| crystal | space group | method | ratio of absorption cross-section to particle volume for a small sphere suspended in water at wavelengths of 400 to 700 nm [μm²/μm³] | ratio of absorption cross-section to particle volume for a small sphere suspended in water at wavelengths of 700 to 1350 nm [μm²/μm³] |
|---|---|---|---|---|
| rhombohedral Ni₂IrPd | R3̄m | r²SCAN | 11 | 2.4 |
| LaCrFeP2 | I-4m2 | r²SCAN | 19 | 5.9 |
| Sc2MgPt | P4/mmm | r²SCAN | 27 | 7.2 |
| Ag5Au6Sn | Immm | r²SCAN | 27 | 1.7 |
| Y2Cu2Sn | Cmmm | r²SCAN | 20 | 6.4 |
| tetragonal BaSr₂GeO | P4/mmm | r2SCAN+rVV10 | 15 | 5.0 |
| Sc4Ru5Sn | P4/mmm | r²SCAN | 13 | 10 |
| Cu15Al4Si | P4/mmm | r²SCAN | 24 | 1.6 |